First-principles data

O vacancy with added NH near the a-SiO2/a-InGaZnO4 interface, in the amorphous InGaZnO4, 3.3 Å away from interface 1 / DFT-HSE06 (remark: one site in one model; includes a wider rearrangement of the stack; a lower structure may be missing; the passivant doesn't stay bonded at the defect; an unsure charge correction; not checked against measurements) / energy released on binding a free NH radical (positive if bound), charge +2 throughout 1.77 eV / binding energy with respect to a gas-phase NH radical (positive when bound) for EF at the valence band edge of amorphous InGaZnO4 4.64 eV / binding energy of NH relative to the free radical (Fermi energy at the centre of the band gap of amorphous InGaZnO4, positive if favourable) 2.02 eV
O vacancy with added NH near the a-HfO2/a-In2O3 interface, in the amorphous In2O3, 0.6 Å away from interface 1 / DFT-HSE06 (remark: one site in one model; a lower structure may be missing; includes a wider rearrangement of the stack; not checked against measurements) / energy released on binding a free NH radical (positive if bound), charge +2 throughout 2.70 eV
an O vacancy with added NH near the interface of amorphous Al2O3 on amorphous InGaZnO4, 0.7 Å into the amorphous InGaZnO4 from interface 2 / DFT-HSE06 (remark: one site in one model; a lower structure may be missing; the passivant doesn't stay bonded at the defect; includes a wider rearrangement of the stack; an unsure charge correction; not checked against measurements) / binding energy with respect to a gas-phase NH radical (positive when bound) for EF at the valence band edge of amorphous InGaZnO4 3.66 eV